melt-quenched amorphous InGaZnO$_{4}$ (quench rate 3 K/ps), In atom (bonded to 6 O; 3.63 Å from the defect) at interstitial H (charge -1; as a hydroxyl; nearest metals Zn at 2.3 Å, Ga at 2.3 Å, In at 2.5 Å, Ga at 2.8 Å and In at 2.8 Å) by LAK on r2SCAN geometries (remark: such values missed their lab check, which had only other elements; a learned potential made the glass; it may ionize in a larger cell; metals trap two of the electrons, and in HSE06 such forms are almost never as stable as charge +1) → indium-115 quadrupolar coupling C_Q -232 MHz
indium gallium oxide (amorphous, 3 In per 1 Ga), In atom (bonded to 5 O; 3.83 Å from the defect) at an O vacancy holding two H (charge 0; as two H on metals; the missing O was bonded to 1 In and 2 Ga; nearest metals Ga at 1.9 Å, Ga at 2.0 Å, In at 2.3 Å, In at 3.2 Å and Ga at 3.2 Å) by r2SCAN (remark: such values missed their lab check, which had only other elements; a learned potential made the glass) → indium-115 quadrupolar coupling C_Q 249 MHz, electric field gradient asymmetry parameter 0.17